Computed values

AgNaZnSiTe₄ [I4̄]
functional: DFT (PBEsol)
calculated minimum direct band gap: 0.439 eV